Calculated properties

Task: estimate the r²SCAN with HSE06 band edges + a hydrogenic model with r²SCAN's band mass result for Zr_In in GaInZnO4 in R3m (remark: less sure for a partly filled d or f shell; the host's gap may be too narrow; this method missed its lab check).
Answer: transition level above valence band (+1/0) 3.00 eV and transition level below conduction band (+1/0) 0.03 eV

Task: estimate the HSE06 result for Nb on Zr's site in monoclinic ZrO2 in P21/c (in its lowest form at each charge) (remark: not checked against measurements).
Answer: transition level above valence band (+1/0) 3.83 eV, pressure coefficient of the transition level's height above the valence band (+1/0) 12 meV/GPa and pressure coefficient of the transition level's depth below the conduction band (+1/0) -15 meV/GPa

Task: estimate the HSE06 result for Ta_i in wurtzite GaN (remark: a lower state may be missing; spin-orbit coupling matters here, and is left out; less sure for a partly filled d or f shell; the host's gap may be too narrow; the guest may have taken a host atom's site; this method missed its lab check).
Answer: transition level above valence band (+3/+2) 2.27 eV, transition level below conduction band (+3/+2) 0.95 eV, transition level above valence band (+2/+1) 2.89 eV and transition level below conduction band (+2/+1) 0.32 eV

Task: estimate the HSE06 result for Na_i in α-quartz SiO2 (net magnetization 1 μB (q = 0), 0 μB (q = -1), metastable geometry for q = -1) (remark: one charge is never the lowest (negative U)).
Answer: transition level above valence band (0/-1) 6.50 eV and transition level below conduction band (0/-1) 1.32 eV

Q: What does rev-vdW-DF2 give for an adatom of W on free-standing monolayer WS2 (2H) under 2% biaxial compression (remark: the same atoms are lower as another defect; such values missed their lab check)?
A: The transition level above valence band (+1/0) is 0.59 eV, the transition level below conduction band (+1/0) is 1.29 eV, the transition level relative to the vacuum level (+1/0) is -5.26 eV, the transition level above valence band (0/-1) is 1.63 eV, the transition level below conduction band (0/-1) is 0.24 eV and the transition level relative to the vacuum level (0/-1) is -4.21 eV.

Q: What does HSE06 give for Mo_i in monoclinic HfO2 (overall spin moment 1 μB when the defect charge is -1, 0 μB when it is -2)?
A: The transition level above valence band (-1/-2) is 5.30 eV and the transition level below conduction band (-1/-2) is 0.42 eV.

Task: estimate the HSE06 result for Sr_Si in Si-I (remark: a charge may not be stable).
Answer: transition level above valence band (-1/-2) 1.12 eV and transition level below conduction band (-1/-2) 0.02 eV

Task: estimate the DD-RSH-CAM result for Sn on Mo's site in 2H-MoSe2 in P63/mmc (remark: a charge may not be stable).
Answer: transition level above valence band (+1/0) 0.03 eV and transition level below conduction band (+1/0) 1.35 eV

Q: What does HSE06 give for C on O's site in MgO in Fm-3m (remark: the host's gap may be too narrow)?
A: The transition level above valence band (-1/-2) is 4.86 eV and the transition level below conduction band (-1/-2) is 1.68 eV.

Task: estimate the HSE06 result for the B_C–H_i center in diamond (C) (lowest-energy structure taken separately for each charge) (remark: the pair may not be bound).
Answer: transition level above valence band (-1/-2) 5.07 eV, pressure coefficient of the transition level's height above the valence band (-1/-2) 4 meV/GPa and pressure coefficient of the transition level's depth below the conduction band (-1/-2) 1 meV/GPa

Q: What does r2SCAN give for Ca_Si in 4H-SiC (lowest-energy structure taken separately for each charge) (remark: not checked against measurements)?
A: The transition level above valence band (-1/-2) is 1.28 eV, the pressure coefficient of the transition level's height above the valence band (-1/-2) is 6 meV/GPa and the pressure coefficient of the transition level's depth below the conduction band (-1/-2) is -4 meV/GPa.

Q: What does DD-RSH-CAM give for Nb_Mo in α-MoTe2 (remark: may be too deep; less sure for a partly filled d or f shell; this method missed its lab check)?
A: The transition level above valence band (0/-1) is 0.20 eV and the transition level below conduction band (0/-1) is 0.94 eV.